## GaO6Y3 [Cmc2_1]
r2SCAN with independent particles and HSE06's gap, where absorption reaches 1 per μm results
remark: by direct transitions alone, 0.25 eV above the indirect gap
photon energy at which the absorption coefficient reaches 1 μm⁻¹: 5.69 eV

## kesterite-type Cu2SiTe4Zn, temperature: 300, mass of: Cu, mass: 107.9
Boltzmann equation in r2SCAN+rVV10, with Cu's mass set to 107.9 results
off-diagonal share of the phonon thermal conductivity at 300 K from r2SCAN Boltzmann transport with one atomic species assigned a different mass: 1.23 %
r2SCAN BTE 4ph share of heat-carrying phonon scattering at T = 300 K with mass substitution on one element: 11.8 %
phonon mean free path at 50% cumulative lattice thermal conductivity at 300 K (BTE, r2SCAN, one element's mass changed): 212.0 nm
lattice thermal conductivity along the a axis at 300 K from the Boltzmann transport equation in r2SCAN with the atomic mass of one element changed: 5.78 W/(m·K)
b-axis lattice thermal conductivity at 300 K (BTE, r2SCAN) with the atomic mass of one element changed: 5.78 W/(m·K)
c-axis lattice thermal conductivity at 300 K from the Boltzmann transport equation in r2SCAN with the atomic mass of one element altered: 5.74 W/(m·K)

## Ca2K2O7Si2 [P-31m]
HSE06 results
κ_ph(300 K) along a from HSE06 Boltzmann transport calculations: 2.48 W/(m·K)
bb component of the lattice thermal conductivity tensor at 300 K (BTE with HSE06 force constants): 2.48 W/(m·K)
κ_L along c at 300 K (HSE06, phonon BTE): 3.48 W/(m·K)
phonon MFP at 50% of cumulative κ_L at 300 K from the HSE06 Boltzmann transport equation: 6.4 nm
Tr(κ_L)/3 of the isotope-pure crystal at 300 K from the phonon Boltzmann equation with HSE06: 2.84 W/(m·K)
relative contribution of four-phonon processes to the scattering of heat-carrying modes at 300 K, from the Boltzmann transport equation with HSE06: 19.0 %

## (10-11) LiPd surface [P-6m2]
PET-MAD, on structures that it relaxed and DFT didn't results
remark: on the Li side of (10−11)
activation energy for dissociative chemisorption of H2(g) (ML potential energies and geometries): 0.00 eV

## CsCu3Se4Ti [P2_1/m]
r²SCAN results
magnetic moment: 0.00 μB/atom

## Co2O8P2Sr [P-3], gap: own, wavelength: 589, thickness: 500
r2SCAN+U with independent particles and r2SCAN+U's gap results
spread in the absorption edge across light polarizations: 0.21 eV
α at λ = 589 nm: 0.00 per μm
photovoltaic efficiency limit for an absorber thickness of 500 nm: 0.0 %
electronic contribution to the relative permittivity at the independent-particle level: 2.75
constringence: 38.5

## Zr2TiC2 [C2/m]
phonons alone in r2SCAN, at 300 K results
r2SCAN electron mean free path at 300 K, including any spin-orbit correction: 7.6 nm
intrinsic (phonon-limited) resistivity ρ_e-ph at T = 300 K (r²SCAN plus SOC correction, if any): 29.63 μΩ cm

## Au6GaMg2 [P4_2/mnm]
Meep, on r2SCAN results
wire-grid polarizer extinction ratio at 365 nm: 18.0 dB
wire-grid polarizer transmittance at 365 nm: 63 %